Simulation summary

When a regular Ga-O bond near the interface of amorphous HfO2 on amorphous InGaZn4O7 (2.1 Å into the amorphous InGaZn4O7 from interface 1, total charge 0, reaction: Ga-O + H2 → Ga-H + H-O) is calculated with HSE (remark: one path at one site in one model; the products have a lower arrangement; not checked against measurements), the energy of the final state relative to the neutral site alone and H2 in the gas is 1.00 eV.
We ran r²SCAN on a regular Ga-O bond near the interface of amorphous Al2O3 on amorphous InGaZn4O7 (0.3 Å into the amorphous InGaZn4O7 from interface 1, total charge 0, reaction: Ga-O + H2 → Ga-H + H-O) (remark: one path at one site in one model; an end point may not be fully relaxed; the products have a lower arrangement; not checked against measurements) and found that its energy of the final state relative to the neutral site alone and H2 in the gas is 1.80 eV.
When O vacancy in the vicinity of the a-Al2O3/a-HfO2 interface (0.1 Å into the amorphous Al2O3 from interface 1, total charge 0, reaction: the O vacancy + H2 → 2 H on its cations) is calculated with HSE (remark: one path at one site in one model; may include a change elsewhere in the stack; not checked against measurements), the energy of the final state relative to the neutral site alone and H2 in the gas is -1.61 eV.
When an O vacancy in the near-interface region of crystalline monoclinic HfO2(001) on amorphous SiO2 (1.5 Å into the monoclinic HfO2 from interface 1, total charge 0, reaction: the O vacancy + H2 → 2 H on its cations) is calculated with RPBE (remark: one path at one site in one model; the H2 is bound to the site; not checked against measurements), the energy of the final state relative to the neutral site alone and H2 in the gas is -1.07 eV.
When O vacancy in the vicinity of the a-In3GaZn2O8/a-Al2O3 interface (0.6 Å into the amorphous In3GaZn2O8 from interface 2, total charge 0, reaction: the O vacancy + H2 → 2 H on its cations) is calculated with RPBE (remark: one path at one site in one model; the products have a lower arrangement; not checked against measurements), the energy of the final state relative to the neutral site alone and H2 in the gas is 0.66 eV.
When regular Hf–O bond near the interface between amorphous InGa3Zn2O8 and amorphous HfO2 on top of it (3.0 Å into the amorphous HfO2 from interface 1, total charge 0, reaction: Hf-O + H2 → Hf-H + H-O) is calculated with HSE (remark: one path at one site in one model; the products have a lower arrangement; not checked against measurements), the energy of the final state relative to the neutral site alone and H2 in the gas is 1.40 eV.
We ran HSE on a regular Al-O bond near the interface of Al2O3 on cation-terminated In0.5Ga0.5As(001) (1.3 Å into the amorphous Al2O3 from interface 1, the upper cation-terminated (001) face of In0.5Ga0.5As against Al2O3, total charge 0, reaction: among the atoms of Al-O + H2, a step that breaks Ga-O, O-Al, O-Al and H-H and forms Ga-H, In-O and O-H) (remark: one path at one site in one model; not checked against measurements) and found that its energy of the final state relative to the neutral site alone and H2 in the gas is 1.31 eV.
When an O vacancy near the interface of amorphous HfO2 on monolayer WSe2 (2.0 Å into the amorphous HfO2 from interface 1, total charge 0, reaction: the O vacancy + H2 → 2 H on its cations) is calculated with r²SCAN+rVV10 (remark: one path at one site in one model; the H2 is bound to the site; not checked against measurements), the energy of the final state relative to the neutral site alone and H2 in the gas is -1.88 eV.
We ran RPBE on O vacancy in the vicinity of the a-In2O3/a-HfO2 interface (1.0 Å into the amorphous HfO2 from interface 1, total charge 0, reaction: the O vacancy + H2 → 2 H on its cations) (remark: one path at one site in one model; an end point may not be fully relaxed; may include a change elsewhere in the stack; the path dips below its end; not checked against measurements) and found that its energy of the final state relative to the neutral site alone and H2 in the gas is 0.66 eV.
When O vacancy in the vicinity of the a-InGa3Zn2O8/a-Al2O3 interface (1.9 Å into the amorphous Al2O3 from interface 2, total charge 0, reaction: the O vacancy + H2 → 2 H on its cations) is calculated with r²SCAN+rVV10 (remark: one path at one site in one model; not checked against measurements), the energy of the final state relative to the neutral site alone and H2 in the gas is -0.27 eV.
We ran HSE on regular Zn–O bond near the interface between amorphous InGaZnO4 and amorphous HfO2 on top of it (0.4 Å into the amorphous HfO2 from interface 1, total charge 0, reaction: Zn-O + H2 → Zn-H + H-O) (remark: one path at one site in one model; the products have a lower arrangement; not checked against measurements) and found that its energy of the final state relative to the neutral site alone and H2 in the gas is 1.83 eV.
When O vacancy in the vicinity of the a-InGaZnO4/a-SiO2 interface (6.3 Å into the amorphous InGaZnO4 from interface 2, total charge 0, reaction: the O vacancy + H2 → 2 H on its cations) is calculated with r²SCAN (remark: one path at one site in one model; the products have a lower arrangement; not checked against measurements), the energy of the final state relative to the neutral site alone and H2 in the gas is 0.51 eV.